Computed values

We ran PET-MAD-S 1.6 (machine-learned potential) on zircon-type HfO4Si (ε_[100] = +1.2%, uniaxial) and found that its lowest zone-center optical phonon frequency (negative if imaginary) is 141.6 cm^-1.